Simulation summary

CClN (P4/nmm); r2SCAN+D3(BJ); formation energy 0.29 eV/atom